Calculated properties

trigonal Ga5InP6 (#157), lattice parameters set to InGa5As6 values; HSE06; calculated bandgap 1.5 eV